CuAg4 (No. 12) | r2SCAN | number of electrons in occupied 3d states per Cu atom 9.8 | centroid of the occupied Cu 3d PDOS (E_F = 0) -2.58 eV | number of electrons in occupied 4d states per Ag atom 9.9 | centroid of the occupied Ag 4d PDOS (E_F = 0) -4.84 eV
huanghoite-(Ce) (BaCe(CO3)2F) | r²SCAN+U | number of electrons in occupied 2p states per C atom 1.3 | carbon 2p band centre (filled states only, valence band top at zero) -8.07 eV | number of electrons in occupied 2p states per O atom 4.7 | oxygen 2p band centre (filled states only, valence band top at zero) -5.23 eV | number of electrons in occupied 2p states per F atom 5.6 | fluorine 2p band centre (filled states only, valence band top at zero) -4.66 eV